Calculations on ordered Na0.5Li0.5CuO2 (P2/m) with r2SCAN+U yield a bulk modulus of 81 GPa.

Calculations on the (107) surface plane of SrBe11As2P6 (I-4m2) with r2SCAN+rVV10 yield a surface energy σ of 0.81 J m-2.

Calculations on Zr2InN MAX phase with phonons alone in r2SCAN, at 300 K yield an electron MFP at 300 K from r²SCAN of 6.6 nm.

With HSE06, we obtain for Ag2MgGeTe4 (I-4) a theoretical bandgap of 1.15 eV.

Calculations on AgAlP2Se6 (P-31c) with r²SCAN yield a frequency of the most intense infrared-active mode of 231 cm^-1, an IR intensity of the strongest mode of 1287 km/mol per formula unit, a volume-normalized sum of all IR mode intensities of 9.25 km/mol per Å³, an IR intensity ratio I_max/ΣI of 56 % and a highest Γ-point phonon frequency without LO–TO splitting of 482 cm^-1.

Calculations on AlGe2Si2As (Pmn21) with r2SCAN+rVV10 yield a modulus of rigidity (G) of 55 GPa and an E of 136 GPa.

Calculations on Sc3InO6 (scandium indium oxide) (Ia-3) with HSE06 yield a theoretical bandgap of 4.66 eV.

With HSE06, we obtain for BaSiO3 (C2/c) a theoretical direct gap Eg^dir of 6.30 eV and a theoretical fundamental gap including spin–orbit effects of 6.28 eV.

Calculations on Cs3KHf2O6 (Ama2) (temperature: 300) with Boltzmann equation in the hybrid HSE06 yield a Tr(κph)/3 at 300 K at the HSE06 level of 0.74 W m-1 K-1, a HSE06 Boltzmann-transport lattice thermal conductivity κl along the poorest-conducting direction at 300 K of 0.47 W m-1 K-1, a ratio of κL along the most conductive direction to that along the least conductive at 300 K (Boltzmann transport, HSE06) of 2.61, an average phonon linewidth as a percentage of frequency at 300 K from a BTE calculation at the HSE06 level of 7.60 % and a fractional contribution of the wave-like channel to κph at T = 300 K (BTE, HSE06 force constants) of 42.00 %.

Calculations on Lu3TaO7 (C2221) with r2SCAN, quasi-harmonic to first order yield a r2SCAN-calculated average linear thermal expansivity at T = 300 K of 4.2 10⁻⁶/K, a linear thermal expansivity α averaged from 300 K to 1000 K using the r2SCAN meta-GGA of 5.2 10⁻⁶/K, a Grüneisen γ (300 K, r²SCAN) of 0.75 and an αV BT (300 K, r²SCAN) of 1.93 MPa/K.

Calculations on InSiSe3 (R-3) (wavelength: 470, thickness: 400, diameter: 20, bias: 0.8, gap: HSE06, bands: semilocal) with HSE06, with r2SCAN's spin-orbit correction yield a theoretical bandgap of the photodiode absorber of 1.67 eV.

Calculations on CrFe3Si4 (chromium iron silicide) (Im-3m) with r2SCAN+DMFT at 600 K with a fixed double counting (remark: with mostly assumed scattering) yield a DMFT-calculated S²/ρ in the PM phase at 600 K of 0.0 μW/(cm K²) and an electronic contribution to the thermal conductivity of the paramagnetic phase at 600 K (DMFT) of 41.5 W m-1 K-1.

With Boltzmann equation in r2SCAN, we obtain for RbTlAl2O4 (rubidium thallium aluminum oxide) (Pbca) an average frequency-normalised phonon broadening at 300 K at the r2SCAN level of 10.8 %.

With PBEsol, we obtain for Ni2AsS (P-6m2) a modulus of rigidity (G) of 35 GPa and an E of 97 GPa.

With Boltzmann equation in r2SCAN, with H's mass set to 19, we obtain for Ca6Sn2NH (Fm-3m) (temperature: 300, mass of: H, mass: 19.0) an average lattice thermal conductivity at 300 K (BTE, r2SCAN) with the atomic mass of one element changed of 3.35 W m-1 K-1, a largest principal value of the r2SCAN BTE lattice thermal conductivity tensor at 300 K with the mass of one element artificially altered of 3.35 W m-1 K-1, a lattice thermal conductivity along the least conductive direction at 300 K (BTE, r2SCAN, one element's atomic mass modified) of 3.35 W m-1 K-1, a ratio of maximum to minimum directional lattice thermal conductivity at 300 K from the Boltzmann transport equation with r2SCAN and an altered atomic mass for one element of 1.00, an isotopically pure average lattice thermal conductivity at 300 K (r2SCAN, BTE, one element's mass changed) of 3.40 W m-1 K-1 and a mean relative phonon linewidth at 300 K (BTE, r2SCAN, one element's mass changed) of 2.33 %.

Calculations on Na4CaBi2 (I-42d) with r²SCAN yield a theoretical Kane energy EP of the lowest direct interband transition of 3.46 eV.

With r2SCAN+rVV10, we obtain for CsTlSn2S3 (cesium thallium tin sulfide) (C2) (temperature: 300) a κL along the highest-κ direction at 300 K (r2SCAN, BTE) of 0.61 W m-1 K-1, an isotropic average of the lattice thermal conductivity tensor at 300 K without isotopic disorder (phonon Boltzmann equation, r2SCAN meta-GGA) of 0.45 W m-1 K-1, a four-phonon scattering rate of heat-carrying phonons normalized to their total rate at 300 K (Boltzmann equation, r2SCAN functional) of 19.1 %, a mean free path above which phonons carry half of the heat at 300 K (Boltzmann transport, r²SCAN) of 10.6 nm, an a-axis lattice thermal conductivity at 300 K (r2SCAN, phonon BTE) of 0.43 W m-1 K-1 and a b-axis lattice thermal conductivity at 300 K from the Boltzmann transport equation with r2SCAN of 0.32 W m-1 K-1.

Calculations on HfTeSe (P63mc) with r2SCAN+rVV10 yield a ρ of 7.46 g/cm3, a formation energy with respect to competing phases of 16 meV atom⁻¹ and a cohesive energy of 5.21 eV per atom.

Calculations on TlSe-type InGaSe2 (I4/mcm) with r2SCAN+rVV10 yield an average volume per atom of 25.3 Å³ per atom.

With r2SCAN+rVV10, we obtain for RbTiO(NO3)3 (P21/c) a ρ of 2.60 g/cm3, a formation energy with respect to competing phases of 10 meV atom⁻¹ and a cohesive energy of 4.40 eV per atom.

Calculations on double perovskite Ba2InNbO6 with r²SCAN yield a ρ of 6.70 g/cm3, a formation energy with respect to competing phases of -61 meV atom⁻¹ and a cohesive energy of 5.90 eV per atom.

With r2SCAN+rVV10, we obtain for (NO)(PF6) (P212121) a ρ of 2.77 g/cm3, a formation energy with respect to competing phases of 6 meV atom⁻¹ and a cohesive energy of 3.97 eV per atom.

With HSE06, we obtain for Pb2YRuO6 (C2/m) a theoretical direct gap Eg^dir of 1.97 eV.

Calculations on MgAl2Nb4O10 (magnesium aluminum niobium oxide) (Pnnm) with r²SCAN yield a ρ of 5.40 g/cm3, a formation energy with respect to competing phases of 35 meV atom⁻¹ and a cohesive energy of 6.54 eV per atom.